Calculated properties

With r²SCAN, we obtain for rhombohedral RhZr$_2$N$_2$Se$_2$ [R$\bar{3}$m] a bulk modulus B$_0$ of 146 GPa.